First-principles data

[LDA] Zn6CTeCl6 in P4/mmm, No. 123: N(E) within ~0.4 eV of EF = 0.182 states/eV per atom